Formula  Space group  Functional  Formation energy [eV per atom]
tetragonal KB₁₂Si  #123  SevenNet-l3i5 (machine-learned potential)  0.18